Simulation summary

When the (10-14) surface of NaSbSe2 (space group R-3m) is calculated with r2SCAN+rVV10, the E_surf is 0.3 J m⁻².
We ran r2SCAN on the (10-12) surface of LaPt4B (space group P6/mmm) and found that its E_surf is 1.5 J m⁻².
We ran r2SCAN on a (311)-oriented surface of Sc₂Ir₅AlB₂ (space group P4/mbm) and found that its E_surf is 2.4 J m⁻².
When a (331)-oriented surface of ScW₂ (space group Fd3̄m) is calculated with r2SCAN, the E_surf is 2.6 J m⁻².